Simulation summary

AuCu3-type Pd3Sc was studied in RPBE (remark: not checked against measurements), where its total Fermi surface area, summed over both spins equals 24.7 Å⁻², its ⟨vF⟩ equals 5.37 ×10⁵ m/s and its density of states at the Fermi level equals 0.694 states/(eV atom).